Calculated properties

r²SCAN run on (010)-oriented ordered Cd0.5Zn0.5Se0.5Te0.5 surface [Cc, #9], film 12.9 angstroms in thickness finished: electron affinity = 3.9 eV
r2SCAN+SOC run on Bi1 In4 Te2 [I4_1/amd, #141], Pb substituting for Bi, 1/4 substitution (remark: doubtful: it includes the strain energy of another functional's geometry) finished: substitution energy = 0.1 eV